amorphous Si4O5N2, one CH4 molecule, at one cell's lowest site, centred 2.53 Å from the nearest atom of the undisturbed glass, closest contact H to O 2.20 Å; rev-vdW-DF2 on r2SCAN+rVV10 geometries (remark: not checked against measurements; a learned potential made the glass); insertion energy (from the gas phase, negative when bound): 0.11 eV
the gas-phase dissociation TeCl(OiPr) → TeCl + OiPr; CCSD(T)//ωB97X-D3(BJ) (remark: not checked against measurements); bond dissociation energy at 0 K: 2.41 eV
Li5Ni3N3 in P-62m; DFT-r2SCAN (remark: not checked against measurements); ρ₀λ product along a (constant mean free path approximation): 208 ×10⁻¹⁶ Ω m²; ρλ along the c axis at constant λ: 3.97 ×10⁻¹⁶ Ω m²; direction-averaged ρ₀λ product (constant mean free path approximation): 11.5 ×10⁻¹⁶ Ω m²
gas-phase reaction TaEt5 + H2S → TaEt4(SH) + C2H6; ωB97M(2)//PBE0-D3(BJ) (remark: not checked against measurements); reaction enthalpy at 298 K: -136.0 kJ mol⁻¹
pristine Ru(0001), (cyclopentadienyl)tris(dimethylamido)hafnium adsorbed on a full inhibitor layer of C6H6 (bound by C6H6 → C6H6*; 2.5 per nm²), less one molecule per cell,, simulation cell cross-section 1.57 nm²; r2SCAN+rVV10 (remark: not checked against measurements); molecular E_ads, negative for exothermic adsorption: -1.54 eV
Cl interstitial in 2:1:1 (In:Ga:Zn) amorphous In-Ga-Zn oxide, EF = E_CBM, with respect to ½Cl2, site geometry at charge -1: chloride ion, d(Cl–In) = 2.58 and 2.65 Å; DFT-HSE06 (remark: a learned potential made the glass; not checked against measurements; one site in one model); formation energy of the defect in the -1 charge state: -1.62 eV
*H2O + *Cl → *HCl + *OH on Rh(111); RPBE//rev-vdW-DF2 (remark: only an estimate, as no saddle converged; the top lies below the separated reactants or products); activation energy Ea (reference: reactants adsorbed separately): 1.30 eV
Pt in Fm-3m, #225, shear plane (111), shear direction [-1-12], remaining stresses zero; DFT-PBEsol (remark: sensitive to the electronic smearing; past the first instability in r2SCAN); Cauchy shear stress at 7% shear strain: 4.18 GPa; Cauchy shear stress at 10.5% shear strain: 5.31 GPa; Cauchy shear stress at 14% shear strain: 5.99 GPa; Cauchy shear stress at 15.8% shear strain: 6.19 GPa; Cauchy shear stress at 17.5% shear strain: 6.25 GPa; Cauchy shear stress at 19.2% shear strain: 6.15 GPa